Calculations on a Cl atom (in ClF; bonded to F, and to O of the surface) of reacted ClF3 (split into ClF (on O) and 2 × F (on Hf)) on clean (001) face of HfO$_2$ in the monoclinic phase (surface coverage 0.95 nm⁻²) with r²SCAN ΔSCF on r²SCAN+rVV10 geometries (remark: not checked against measurements; the surface is metastable, as it has a lower form; other products may be lower) yield an initial-state part of the Cl 2p3/2 shift (relative to Cl bonded to 3 F in gaseous ClF3) of -0.99 eV.
Calculations on a Cl atom (bonded to Hf) of intact adsorbed HfCl4 on hydroxyl-covered hexagonal La$_2$O$_3$(0001) bearing 10.0 OH groups per square nanometer (surface coverage 0.83 nm⁻²) with r²SCAN ΔSCF on r²SCAN+rVV10 geometries (remark: not checked against measurements; one of several forms of this termination; the surface is metastable, as it has a lower form; a bond of the surface opens) yield an initial-state part of the Cl 2p3/2 shift (relative to Cl bonded to Hf in gaseous HfCl4) of -3.53 eV.
Calculations on a Cl atom (in Cl2OV; bonded to V; one of 2 alike) of the adsorbed product of the step Si-H* + VOCl3 → Si-VOCl2* + HCl on hydrogen-passivated Si(100)-2×1 surface with a single H on every dimer atom (surface coverage 0.85 nm⁻²) with r²SCAN ΔSCF on r²SCAN+rVV10 geometries (remark: not checked against measurements; the product may have lower forms) yield an initial-state part of the Cl 2p3/2 shift (relative to Cl bonded to V in gaseous VOCl3) of -0.64 eV.